Within r²SCAN, NaNCO [R-3, No. 148] is found to have a static εr of 3.7.
Within r²SCAN, Li3BrICl [Cc, No. 9] (-0.75% biaxial strain in the (100) plane) is found to have a static εr of 4.8.
Within r²SCAN, CdIn2S4 (cadmium indium sulfide) [I-42m, No. 121] (+4.5% shear strain between [001] and [100]) is found to have a static εr of 9.1. In the lab, unstrained CdIn2S4 (Fd-3m) shows a static permittivity of 17.
Ca2Al4SeS7 [Pm] was studied in GGA-PBEsol, where its static εr equals 10.6.
Within GGA-PBEsol, K2CdSnBr6 [R3] is found to have a static εr of 15.4.
Within r²SCAN, Lu4S2TeSeH4 [C2/m, No. 12] is found to have a static εr of 17.2.
SrZnGeS4 [I-4, No. 82] was studied in GGA-PBEsol, where its static εr equals 9.9.
SiCO2Cl [C2/m, No. 12] was studied in GGA-PBEsol, where its static εr equals 3.8.
γ-TaNO (-2.4% biaxial strain in the (001) plane, other dimensions held) was studied in GGA-PBEsol, where its static εr equals 29.8.
Within GGA-PBEsol, RbHg2InSe4 (rubidium mercury indium selenide) [I222, No. 23] is found to have a static εr of 10.1.
Within r²SCAN, ZnCd2S2Se [Imm2, No. 44] is found to have a static εr of 9.4.
Within GGA-PBEsol, zinc-blende CdS [F-43m] (+1.6% uniaxial strain along [111]) (remark: doubtful) is found to have a static εr of 10.0. Experimentally, unstrained CdS (hexagonal, P63mc) has a static permittivity of 8.9 (single crystal).
Mg2C [Fm-3m] was studied in BLYP, where its static εr equals 18.0.
Within GGA-PBEsol, Mg3SeTe2 [I-4m2, No. 119] is found to have a static εr of 7.8.
SrNiF6 [R-3m] (-4.5% biaxial strain in the (11-20) plane) was studied in r²SCAN, where its static εr equals 8.9.
Within r²SCAN, NaCaP (sodium calcium phosphide) [F-43m, No. 216] is found to have a static εr of 9.3.
Within GGA-PBEsol, Pb3S2BrCl [Cm, No. 8] (remark: doubtful) is found to have a static εr of 35.1.
Within GGA-PBEsol, 2H-ScCuO2 [P63/mmc] is found to have a static εr of 13.6.
Within GGA-PBEsol, ordered MgS0.6Se0.4 [Cm, No. 8] is found to have a static εr of 7.0.
Zn4SSeTe2 [P-42m, No. 111] was studied in GGA-PBEsol (remark: doubtful), where its static εr equals 11.1.
Within r²SCAN, Cs2CaCd2S4 (cesium calcium cadmium sulfide) [C2/m, No. 12] (-1.2% uniaxial strain along [100]) is found to have a static εr of 10.3.
Within GGA-PBEsol, Cs3RbPd2Te4 [C2] (at 2 GPa) (remark: doubtful) is found to have a static εr of 10.2.
Within GGA-PBEsol, Ba2ZrTiO6 (barium zirconium titanium oxide) [Fm-3m, No. 225] (+0.75% uniaxial strain along [111]) is found to have a static εr of 128.0.
RbCa2Cl5 (rubidium calcium chloride) [Immm, No. 71] (at 4.5 GPa) was studied in r²SCAN, where its static εr equals 6.2.